First-principles data

ethylenediamine-promoted aqueous Si-O bond breaking by H2O in the Si(OSiH3)2(CH3)-OSiH3 cluster model of low-k carbon-doped oxide, 3 further explicit waters, etchant at 1 mol/L, an alternative to the lowest path found, associative path | PBE0-D3(BJ)/SMD//B3LYP-D4 (remark: this method missed its lab check) | overall free-energy barrier ΔG‡ (25 °C, largest climb from the reactants or any earlier minimum): 71.7 kJ mol⁻¹
Si(NHSiH3)(NH2)2-NHSiH3 + H2O reaction in aqueous solution (Si–N cleavage, silicon nitride cluster model), 3 further explicit waters, in pure water, associative path | ωB97M-V/SMD//B3LYP-D4 (remark: this method missed its lab check; ωB97M-V's Si-N barriers are far below those from measured etch rates) | overall free-energy barrier ΔG‡ (25 °C, largest climb from the reactants or any earlier minimum): 81.6 kJ mol⁻¹ | log10 of the reaction rate per bond in 1/s from the Eyring equation for pure water at 25 °C: -1.5
wet-etch reaction in which aqueous HF2⁻ breaks the Si-Si bond of silicon modeled as a Si(OH)3-SiH2OH cluster, 3 further explicit waters, etchant at 1 mol/L, associative path | r2SCAN-D4/SMD//B3LYP-D4 (remark: this method missed its lab check) | overall free-energy barrier ΔG‡ (25 °C, largest climb from the reactants or any earlier minimum): 68.6 kJ mol⁻¹ | log10 of the per-bond transition state theory rate in s⁻¹ at 25 °C in 1 M etchant: 0.8
aqueous-phase attack of the H2F3⁻ ion that cleaves the Si–N bond of Si(OH)3-NH2 (a cluster representing silicon nitride), 3 further explicit waters, etchant at 1 mol/L, associative path | ωB97M-V/C-PCM//B3LYP-D4 (remark: this method missed its lab check; ωB97M-V's Si-N barriers are far below those from measured etch rates) | overall free-energy barrier ΔG‡ (25 °C, largest climb from the reactants or any earlier minimum): 22.2 kJ mol⁻¹ | log10 of the per-bond transition state theory rate in s⁻¹ at 25 °C in 1 M etchant: 8.9
the aqueous oxidation of the Si-H bond of SiH2F-H by H2O2, 3 further explicit waters, etchant at 1 mol/L, multistep oxidation | DLPNO-CCSD(T)/CBS//B3LYP-D4 plus ωB97M-V/SMD solvation (remark: this method missed its lab check) | overall free-energy barrier ΔG‡ (25 °C, largest climb from the reactants or any earlier minimum): 106.2 kJ mol⁻¹ | log10 of the per-bond transition state theory rate in s⁻¹ at 25 °C in 1 M etchant: -5.8
aqueous-phase scission of the silicon–nitrogen bond in Si(CH3)3-NHSiH3 (a molecular model for SiCN) by HF, 3 further explicit waters, etchant at 1 mol/L, associative path | ωB97M-V/SMD//B3LYP-D4 (remark: this method missed its lab check; ωB97M-V's Si-N barriers are far below those from measured etch rates) | overall free-energy barrier ΔG‡ (25 °C, largest climb from the reactants or any earlier minimum): 41.7 kJ mol⁻¹ | log10 of the per-bond transition state theory rate in s⁻¹ at 25 °C in 1 M etchant: 5.5 | log_10 of the per-bond second-order Eyring rate constant (M⁻¹ s⁻¹) at 25 °C in the dilute limit: 5.5
hydrolytic scission of the Si–Si bond of the silicon model cluster Si(SiH3)(OH)2-SiH3 in water with assistance from ethylenediamine (EDA), 3 further explicit waters, etchant at 1 mol/L, associative path | PBE0-D3(BJ)/SMD//B3LYP-D4 (remark: this method missed its lab check) | overall free-energy barrier ΔG‡ (25 °C, largest climb from the reactants or any earlier minimum): 58.1 kJ mol⁻¹ | log10 of the per-bond transition state theory rate in s⁻¹ at 25 °C in 1 M etchant: 2.6
Ge-Ge bond oxidation by aqueous peracetic acid (Ge cluster model Ge(GeH3)3-GeH3), 3 further explicit waters, etchant at 1 mol/L, one-step oxidation | ωB97M-V/SMD//B3LYP-D4 (remark: this method missed its lab check; B3LYP-D4 and ωB97M-V disagree, so the saddle may be misplaced; probably too high, as this functional overestimates saddles with a long O-O bond; ωB97M-V's barriers for Ge and SiGe are far above those from measured etch rates) | overall free-energy barrier ΔG‡ (25 °C, largest climb from the reactants or any earlier minimum): 150.0 kJ mol⁻¹ | log10 of the per-bond transition state theory rate in s⁻¹ at 25 °C in 1 M etchant: -13.5 | log_10 of the per-bond second-order Eyring rate constant (M⁻¹ s⁻¹) at 25 °C in the dilute limit: -13.5
water attack facilitated by NH3(aq) on the SiN_x model cluster Si(NHSiH3)2F-NHSiH3 with rupture of the Si–N bond, 3 further explicit waters, etchant at 1 mol/L, associative path | r2SCAN-D4/SMD//B3LYP-D4 (remark: this method missed its lab check; a lower path may exist; ωB97M-V's Si-N barriers are far below those from measured etch rates) | overall free-energy barrier ΔG‡ (25 °C, largest climb from the reactants or any earlier minimum): 44.7 kJ mol⁻¹ | log10 of the per-bond transition state theory rate in s⁻¹ at 25 °C in 1 M etchant: 5.0
Si–Si bond cleavage in the SiGe cluster model Si(GeH3)2(OH)-SiH3 by OH⁻ in aqueous solution, 3 further explicit waters, etchant at 1 mol/L, associative path | ωB97M-V/SMD//B3LYP-D4 (remark: this method missed its lab check) | overall free-energy barrier ΔG‡ (25 °C, largest climb from the reactants or any earlier minimum): 56.4 kJ mol⁻¹ | log10 of the per-bond transition state theory rate in s⁻¹ at 25 °C in 1 M etchant: 2.9 | log_10 of the per-bond second-order Eyring rate constant (M⁻¹ s⁻¹) at 25 °C in the dilute limit: 5.5
Ga–Sb oxidation by H2O2(aq) in GaSb modeled as the GaCl2(H2O)-SbH2 cluster, 3 further explicit waters, etchant at 1 mol/L, an alternative to the lowest path found, one-step oxidation | ωB97M-V/SMD//B3LYP-D4 (remark: this method missed its lab check; probably too high, as this functional overestimates saddles with a long O-O bond; the metal has fewer neighbors than in many solids, so may react far more easily than its film; the metal may hold too few waters; ωB97M-V's barriers on metals are below measured ones) | overall free-energy barrier ΔG‡ (25 °C, largest climb from the reactants or any earlier minimum): 115.8 kJ mol⁻¹
water attack on a SiF3-CH2CH2SiH3 cluster representing SiC or SiCO with Si–C bond rupture in aqueous medium, 3 further explicit waters, in pure water, an alternative to the lowest path found, associative path | PBE0-D3(BJ)/SMD//B3LYP-D4 (remark: this method missed its lab check) | overall free-energy barrier ΔG‡ (25 °C, largest climb from the reactants or any earlier minimum): 143.9 kJ mol⁻¹
aqueous cleavage of the Si-N bond of Si(NHSiH3)3-NH2 (a cluster model of silicon nitride) by water (helped by acetic acid), 3 further explicit waters, etchant at 1 mol/L, associative path | r2SCAN-D4/SMD//B3LYP-D4 (remark: this method missed its lab check; ωB97M-V's Si-N barriers are far below those from measured etch rates) | overall free-energy barrier ΔG‡ (25 °C, largest climb from the reactants or any earlier minimum): 44.2 kJ mol⁻¹ | log10 of the per-bond transition state theory rate in s⁻¹ at 25 °C in 1 M etchant: 5.1
F⁻-mediated splitting of Si(NH2)3-N(CH3)2 (SiCN model cluster) at its Si–N bond under aqueous conditions, 3 further explicit waters, etchant at 1 mol/L, associative path | r2SCAN-D4/SMD//B3LYP-D4 (remark: this method missed its lab check; ωB97M-V's Si-N barriers are far below those from measured etch rates) | overall free-energy barrier ΔG‡ (25 °C, largest climb from the reactants or any earlier minimum): 64.7 kJ mol⁻¹ | log10 of the per-bond transition state theory rate in s⁻¹ at 25 °C in 1 M etchant: 1.5
SiH2(OH)-Si(SiH3)(GeH3)2 + HF reaction in water (Si-Si cleavage, SiGe cluster model), 3 further explicit waters, etchant at 1 mol/L, associative path | r2SCAN-D4/SMD//B3LYP-D4 (remark: this method missed its lab check) | overall free-energy barrier ΔG‡ (25 °C, largest climb from the reactants or any earlier minimum): 63.0 kJ mol⁻¹ | log10 of the per-bond transition state theory rate in s⁻¹ at 25 °C in 1 M etchant: 1.8
the aqueous cleavage of the B-N bond of B(NH2)(OH)-NHB(NH2)2 (a cluster model of boron nitride) by acid hydrolysis with H3O⁺, 3 further explicit waters, etchant at 1 mol/L, associative path | ωB97M-V/SMD//B3LYP-D4 (remark: this method missed its lab check; probably overstates the barrier, as another protonated group would leave first) | overall free-energy barrier ΔG‡ (25 °C, largest climb from the reactants or any earlier minimum): 45.8 kJ mol⁻¹ | log10 of the per-bond transition state theory rate in s⁻¹ at 25 °C in 1 M etchant: 4.8
water attack facilitated by HF(aq) on the SiN_x model cluster Si(NHSiH3)3-NH2 with rupture of the Si–N bond, 3 further explicit waters, etchant at 1 mol/L, an alternative to the lowest path found, associative path | ωB97M-V/SMD//B3LYP-D4 (remark: this method missed its lab check; ωB97M-V's Si-N barriers are far below those from measured etch rates) | overall free-energy barrier ΔG‡ (25 °C, largest climb from the reactants or any earlier minimum): 87.4 kJ mol⁻¹
wet-etch reaction in which aqueous HF2⁻ breaks the Si-Si bond of silicon modeled as a Si(OH)3-SiH3 cluster, 6 further explicit waters, etchant at 1 mol/L, an alternative to the lowest path found, associative path | ωB97M-V/SMD//B3LYP-D4 (remark: this method missed its lab check) | overall free-energy barrier ΔG‡ (25 °C, largest climb from the reactants or any earlier minimum): 66.6 kJ mol⁻¹
wet-etch step in which aqueous H3PO4 breaks the Si-O bond of SiH(OH)2-OSiH3 (a cluster representing HSQ), 3 further explicit waters, etchant at 1 mol/L, an alternative to the lowest path found, associative path | LC-ωPBE-D3(BJ)/SMD//B3LYP-D4 (remark: this method missed its lab check) | overall free-energy barrier ΔG‡ (25 °C, largest climb from the reactants or any earlier minimum): 69.2 kJ mol⁻¹
aqueous cleavage of the Zn-O bond of Zn(OH)(H2O)2-OGa(OH)2(H2O) (a cluster model of an oxide of In, Ga, Zn or Sn, such as IGZO or ITO) by HF with H3O⁺, 3 further explicit waters, etchant at 1 mol/L, its parts already together, a path on which the metal first binds the new group | ωB97M-V/C-PCM//B3LYP-D4 (remark: this method missed its lab check; the metal has fewer neighbors than in many solids, so may react far more easily than its film; the metal may hold too few waters; ωB97M-V's barriers on metals are below measured ones; forms with a further bridge, which can be much lower, were left out) | overall free-energy barrier ΔG‡ (25 °C, largest climb from the reactants or any earlier minimum): 29.1 kJ mol⁻¹ | log10 of the pseudo-first-order Eyring rate constant per bond in s⁻¹ at 25 °C and 1 mol/L preassociated etchant: 7.7
H3O⁺-assisted cleavage of the Si–N bond of SiF3-N(SiH3)2 (a Si3N4 model cluster) by H3PO4 in water, 3 further explicit waters, etchant at 1 mol/L, its parts already together, associative path | ωB97M-V/C-PCM//B3LYP-D4 (remark: this method missed its lab check; ωB97M-V's Si-N barriers are far below those from measured etch rates) | overall free-energy barrier ΔG‡ (25 °C, largest climb from the reactants or any earlier minimum): 41.7 kJ mol⁻¹ | log10 of the pseudo-first-order Eyring rate constant per bond in s⁻¹ at 25 °C and 1 mol/L preassociated etchant: 5.5
aqueous-phase scission of the indium–nitrogen bond in InCl2(H2O)-NH2 (a molecular model for InN) by HBr, 3 further explicit waters, etchant at 1 mol/L, its parts already together, a path on which the metal first binds the new group | ωB97M-V/C-PCM//B3LYP-D4 (remark: this method missed its lab check; the metal has fewer neighbors than in many solids, so may react far more easily than its film; the metal may hold too few waters; ωB97M-V's barriers on metals are below measured ones) | overall free-energy barrier ΔG‡ (25 °C, largest climb from the reactants or any earlier minimum): 53.0 kJ mol⁻¹ | log10 of the pseudo-first-order Eyring rate constant per bond in s⁻¹ at 25 °C and 1 mol/L preassociated etchant: 3.5
the aqueous cleavage of the Sn-O bond of Sn(OH)3-OSn(OH)3 (a cluster model of SnO2) by OH⁻, 6 further explicit waters, etchant at 1 mol/L, hydrolysis | ωB97M-V/C-PCM//B3LYP-D4 (remark: this method missed its lab check; rough, as its top isn't a saddle; the metal has fewer neighbors than in many solids, so may react far more easily than its film; the metal may hold too few waters; ωB97M-V's barriers on metals are below measured ones; forms with a further bridge, which can be much lower, were left out) | overall free-energy barrier ΔG‡ (25 °C, largest climb from the reactants or any earlier minimum): 41.4 kJ mol⁻¹ | log10 of the per-bond transition state theory rate in s⁻¹ at 25 °C in 1 M etchant: 5.5
aqueous cleavage of the Si-C bond of Si(CH2SiH3)(OH)2-CH2SiH3 (a cluster model of SiC or SiCO) by water (helped by H2PO4⁻), 3 further explicit waters, etchant at 1 mol/L, dissociative path | r2SCAN-D4/SMD//B3LYP-D4 (remark: this method missed its lab check) | overall free-energy barrier ΔG‡ (25 °C, largest climb from the reactants or any earlier minimum): 133.5 kJ mol⁻¹ | log10 of the per-bond transition state theory rate in s⁻¹ at 25 °C in 1 M etchant: -10.6
the aqueous cleavage of the Ga-N bond of Ga(OH)2(H2O)-NHGa(OH)2(H2O) (a cluster model of GaN) by Cl⁻, 3 further explicit waters, etchant at 1 mol/L, a path on which the metal first binds the new group | ωB97M-V/SMD//B3LYP-D4 (remark: this method missed its lab check; the metal has fewer neighbors than in many solids, so may react far more easily than its film; the metal may hold too few waters; ωB97M-V's barriers on metals are below measured ones; forms with a further bridge, which can be much lower, were left out) | overall free-energy barrier ΔG‡ (25 °C, largest climb from the reactants or any earlier minimum): 53.3 kJ mol⁻¹ | log10 of the per-bond transition state theory rate in s⁻¹ at 25 °C in 1 M etchant: 3.5
the aqueous cleavage of the Si-Ge bond of SiH(GeH3)(OH)-GeH3 (a cluster model of SiGe) by HF, 3 further explicit waters, etchant at 1 mol/L, associative path | ωB97M-V/C-PCM//B3LYP-D4 (remark: this method missed its lab check; ωB97M-V's barriers for Ge and SiGe are far above those from measured etch rates) | overall free-energy barrier ΔG‡ (25 °C, largest climb from the reactants or any earlier minimum): 79.8 kJ mol⁻¹ | log10 of the per-bond transition state theory rate in s⁻¹ at 25 °C in 1 M etchant: -1.2
Si–Sn bond oxidation in SiH3-SnH3 (SiGeSn model cluster) by aqueous HO2⁻, 3 further explicit waters, etchant at 1 mol/L, multistep oxidation | ωB97M-V/SMD//B3LYP-D4 (remark: this method missed its lab check) | overall free-energy barrier ΔG‡ (25 °C, largest climb from the reactants or any earlier minimum): 42.1 kJ mol⁻¹ | log10 of the per-bond transition state theory rate in s⁻¹ at 25 °C in 1 M etchant: 5.4 | log_10 of the per-bond second-order Eyring rate constant (M⁻¹ s⁻¹) at 25 °C in the dilute limit: 5.4
the aqueous oxidation of the Si-Si bond of Si(SiH3)2(OH)-SiH3 (a cluster model of silicon) by peracetic acid with HF, 3 further explicit waters, etchant at 1 mol/L, its parts already together, an alternative to the lowest path found, one-step oxidation | PBE0-D3(BJ)/SMD//B3LYP-D4 (remark: this method missed its lab check) | overall free-energy barrier ΔG‡ (25 °C, largest climb from the reactants or any earlier minimum): 78.8 kJ mol⁻¹
the aqueous cleavage of the Si-C bond of Si(OH)3-CH2SiH3 (a cluster model of SiC or SiCO) by HF, 4 further explicit waters, etchant at 1 mol/L, dissociative path | r2SCAN-D4/SMD//B3LYP-D4 (remark: this method missed its lab check) | overall free-energy barrier ΔG‡ (25 °C, largest climb from the reactants or any earlier minimum): 140.8 kJ mol⁻¹ | log10 of the per-bond transition state theory rate in s⁻¹ at 25 °C in 1 M etchant: -11.9
aqueous reaction between HF and GeF3-H that breaks the Ge–H bond, 3 further explicit waters, etchant at 1 mol/L, associative path | PBE0-D3(BJ)/SMD//B3LYP-D4 (remark: this method missed its lab check; ωB97M-V's barriers for Ge and SiGe are far above those from measured etch rates) | overall free-energy barrier ΔG‡ (25 °C, largest climb from the reactants or any earlier minimum): 86.0 kJ mol⁻¹ | log10 of the per-bond transition state theory rate in s⁻¹ at 25 °C in 1 M etchant: -2.3
Ge–O bond cleavage in Ge(OH)3-OSi(OH)3 (a cluster model of SiGe oxide) by HCl in aqueous solution, 3 further explicit waters, etchant at 1 mol/L, its parts already together, associative path | LC-ωPBE-D3(BJ)/SMD//B3LYP-D4 (remark: this method missed its lab check) | overall free-energy barrier ΔG‡ (25 °C, largest climb from the reactants or any earlier minimum): 30.4 kJ mol⁻¹ | log10 of the pseudo-first-order Eyring rate constant per bond in s⁻¹ at 25 °C and 1 mol/L preassociated etchant: 7.5
aqueous oxidation of the Ge-Ge bond of GeH(SiH3)2-GeH3 (a cluster model of SiGe) by HO2⁻, 3 further explicit waters, etchant at 1 mol/L, an alternative to the lowest path found, one-step oxidation | r2SCAN-D4/SMD//B3LYP-D4 (remark: this method missed its lab check; ωB97M-V's barriers for Ge and SiGe are far above those from measured etch rates) | overall free-energy barrier ΔG‡ (25 °C, largest climb from the reactants or any earlier minimum): 78.7 kJ mol⁻¹